Simulation summary

Crystal; Case; Functional; Remark; Result
In2O3 (amorphous); "In atom (bonded to 5 O; 3.99 Å from the defect) at interstitial H (charge +1; as a hydroxyl; nearest metals In at 2.7 Å, In at 2.7 Å, In at 2.7 Å, In at 2.8 Å and In at 2.9 Å)"; LAK on r²SCAN geometries; "such values missed their lab check, which had only other elements; a learned potential made the glass"; C_Q (e²qQ/h) of ¹¹⁵In -72 MHz
a-InGaZnO4 at a low density of 5.24 g/cm³; In atom (bonded to 4 O at 2.03 to 2.08 Å), no defects, quench #8; HSE06 on r²SCAN geometries; "such values missed their lab check, which had only other elements; a learned potential made the glass"; C_Q (e²qQ/h) of ¹¹⁵In 273 MHz
amorphous In-Ga-Zn-O (In:Ga:Zn = 1:3:2); "In atom (neighbours O at 2.05, 2.10 and 2.20 Å; H at 1.79 and 1.99 Å; nearest metal Zn at 3.08 Å; 1.58 Å from the defect) at an O vacancy holding two H (charge 0; as two H on metals; the missing O was bonded to 2 In, 1 Ga and 1 Zn; nearest metals In at 1.6 Å, Ga at 1.8 Å, Zn at 2.7 Å, In at 3.3 Å and Ga at 3.8 Å)"; LAK on r²SCAN geometries; "such values missed their lab check, which had only other elements; a learned potential made the glass; the structure isn't a minimum in HSE06; includes a lasting rearrangement of the glass"; "C_Q (e²qQ/h) of ¹¹⁵In -181 MHz; quadrupolar asymmetry 0.52"
amorphous In-Ga-Zn oxide (In:Ga:Zn = 3:1:2); "In atom (bonded to 6 O; 3.69 Å from the defect) at an O vacancy holding one H (charge +1; as H on metal; the missing O was bonded to 2 In, 1 Ga and 1 Zn; nearest metals Zn at 1.8 Å, In at 2.0 Å, In at 2.1 Å, Ga at 2.8 Å and Ga at 3.5 Å)"; HSE06 on r²SCAN geometries; "such values missed their lab check, which had only other elements; a learned potential made the glass"; C_Q (e²qQ/h) of ¹¹⁵In 104 MHz
amorphous In-Ga-Zn-O (In:Ga:Zn = 2:2:1); "In atom (bonded to 4 O; 3.69 Å from the defect) at interstitial H (charge -1; as H on metal; nearest metals In at 1.9 Å, In at 1.9 Å, Zn at 3.0 Å, Ga at 3.3 Å and In at 3.4 Å)"; r2SCAN; "such values missed their lab check, which had only other elements; a learned potential made the glass; usually not the lowest form at this charge"; "C_Q (e²qQ/h) of ¹¹⁵In -286 MHz; quadrupolar asymmetry 0.83"
amorphous In-Ga-Zn-O (In:Ga:Zn = 5:1:3); "In atom (bonded to 5 O; to 6 O without the defect; 2.54 Å from the defect) at an O vacancy holding one H (charge +1; as H on metal; the missing O was bonded to 2 In and 2 Zn; nearest metals Zn at 1.7 Å, In at 2.5 Å, In at 2.7 Å, Zn at 2.8 Å and Ga at 3.1 Å)"; LAK on r²SCAN geometries; "such values missed their lab check, which had only other elements; a learned potential made the glass; includes a lasting rearrangement of the glass"; C_Q (e²qQ/h) of ¹¹⁵In 228 MHz
amorphous In-Ga-Zn oxide (In:Ga:Zn = 2:1:1); "In atom (bonded to 5 O; to 6 O without the defect; 2.60 Å from the defect) at an O vacancy (charge +2; the missing O was bonded to 2 In, 1 Ga and 1 Zn; nearest metals Zn at 2.2 Å, Ga at 2.4 Å, In at 2.4 Å, In at 2.6 Å and Zn at 3.5 Å)"; LAK on r²SCAN geometries; "such values missed their lab check, which had only other elements; a learned potential made the glass"; C_Q (e²qQ/h) of ¹¹⁵In 282 MHz
amorphous In-Ga-Zn-O (In:Ga:Zn = 2:1:2); "In atom (with a share of the trapped electrons; neighbours O at 2.14, 2.18, 2.33 and 2.60 Å; nearest metal In at 2.81 Å; 4.12 Å from the defect) at interstitial H (charge -1; as a hydroxyl; nearest metals Zn at 2.3 Å, Zn at 2.4 Å, In at 2.5 Å, In at 2.7 Å and In at 3.3 Å)"; HSE06 on r²SCAN geometries; "such values missed their lab check, which had only other elements; a learned potential made the glass; metals trap two of the electrons, and in HSE06 such forms are almost never as stable as charge +1; includes a lasting rearrangement of the glass"; "C_Q (e²qQ/h) of ¹¹⁵In -337 MHz; quadrupolar asymmetry 0.56"
amorphous In-Ga oxide (In:Ga = 3:1); In atom (bonded to 6 O at 2.10 to 2.30 Å), defect-free, quenched sample 2; r²SCAN with semicore states; "such values missed their lab check, which had only other elements; a learned potential made the glass"; C_Q (e²qQ/h) of ¹¹⁵In -182 MHz
amorphous In-Ga-Zn-O (In:Ga:Zn = 10:1:1); "In atom (bonded to 5 O; 3.22 Å from the defect) at interstitial H (charge -1; as a hydroxyl; nearest metals In at 2.6 Å, In at 2.6 Å, In at 2.8 Å, In at 2.9 Å and In at 3.0 Å)"; HSE06 on r²SCAN geometries; "such values missed their lab check, which had only other elements; a learned potential made the glass; it may ionize in a larger cell; metals trap two of the electrons, and in HSE06 such forms are almost never as stable as charge +1; includes a lasting rearrangement of the glass"; C_Q (e²qQ/h) of ¹¹⁵In 235 MHz
amorphous In-Ga-Zn-O (In:Ga:Zn = 1:2:1); "In atom (bonded to 6 O; 3.00 Å from the defect) at interstitial H (charge +1; as a hydroxyl; nearest metals Ga at 2.4 Å, In at 2.6 Å, In at 2.7 Å, In at 2.9 Å and In at 3.0 Å)"; LAK on r²SCAN geometries; "such values missed their lab check, which had only other elements; a learned potential made the glass"; C_Q (e²qQ/h) of ¹¹⁵In -278 MHz